Computed values

Formula  Space group  Case  Functional  Remark  E_form [eV atom⁻¹]
V₈N  P4₂/mnm  -  DFT (LDA)  doubtful: it includes the strain energy of another functional's geometry  -0.42
HfAsP  P4/nmm  -  DFT (r2SCAN)  -  -0.91
ordered SnS₀.₅Se₁.₅  P1̄  -  SCAN+rVV10  doubtful: it includes the strain energy of another functional's geometry  -0.38
PtTeSe₄  P1̄  atomically thin sheet, 1 ML  TM  doubtful: it includes the strain energy of another functional's geometry  -0.06
Mn2Fe5Al  I4/mmm  -  MACE-MPA-0 (machine-learned potential)  -  -0.05
TiNi2  P63/mmc  -  hybrid DFT (HSE06)  doubtful: it includes the strain energy of another functional's geometry  -0.20
Ti5Co4Al  P4/mmm  -  PET-OMat-S (machine-learned potential)  -  -0.38
HfBe₂  P6/mmm  -  r2SCAN+SOC  doubtful: it includes the strain energy of another functional's geometry  -0.20